First-principles data

formula	symmetry	theory	result
BaPu2Se4	Cmcm	r²SCAN+rVV10	occupied Se 4p band center relative to the valence band maximum -2.38 eV
Cs$_{2}$NpBr$_{6}$	Fm$\bar{3}$m	r²SCAN+U	occupied Br 4p band center relative to the valence band maximum -1.15 eV
K2CaPbCl6	P21/c	r²SCAN+rVV10	occupied Cl 3p band center relative to the valence band maximum -1.52 eV
Na2Ag2US4	C2/m	r2SCAN meta-GGA	occupied S 3p band center relative to the valence band maximum -3.24 eV
Ba2HgNpS6	P21/c	r²SCAN+rVV10	occupied Np 5f band center relative to the valence band maximum -1.09 eV; 3p-projected electron count per S site in the occupied bands 4.8; occupied S 3p band center relative to the valence band maximum -1.69 eV
RbTlCaI$_{4}$	I4mm	r²SCAN+rVV10	occupied I 5p band center relative to the valence band maximum -1.14 eV
Ba4SnTe5	I4/mmm	r²SCAN+rVV10	occupied Te 5s band center relative to the valence band maximum -9.79 eV; 5p-projected electron count per Te site in the occupied bands 5.2; occupied Te 5p band center relative to the valence band maximum -1.38 eV
Tl$_{2}$Hg$_{2}$PdCl$_{8}$	C2/m	r²SCAN+rVV10	occupied Pd 4d band center relative to the valence band maximum -1.55 eV; 3p-projected electron count per Cl site in the occupied bands 5.4; occupied Cl 3p band center relative to the valence band maximum -2.61 eV
RbThTe2Cl	P21/m	r²SCAN+rVV10	occupied Te 5s band center relative to the valence band maximum -9.53 eV; 5p-projected electron count per Te site in the occupied bands 4.6; occupied Te 5p band center relative to the valence band maximum -1.11 eV; 3p-projected electron count per Cl site in the occupied bands 5.4; occupied Cl 3p band center relative to the valence band maximum -3.23 eV
RbTl$_{2}$AgBr$_{4}$	Cmcm	r²SCAN+rVV10	occupied Ag 4d band center relative to the valence band maximum -2.67 eV; 4p-projected electron count per Br site in the occupied bands 5.5; occupied Br 4p band center relative to the valence band maximum -2.14 eV
LiPuH2Cl8	P-1	r²SCAN+rVV10	occupied Cl 3p band center relative to the valence band maximum -1.46 eV
CsPaTe$_{2}$Cl	P2$_{1}$/m	r²SCAN+rVV10	occupied Te 5s band center relative to the valence band maximum -10.73 eV; 5p-projected electron count per Te site in the occupied bands 4.5; occupied Te 5p band center relative to the valence band maximum -2.23 eV; 3p-projected electron count per Cl site in the occupied bands 5.4; occupied Cl 3p band center relative to the valence band maximum -4.35 eV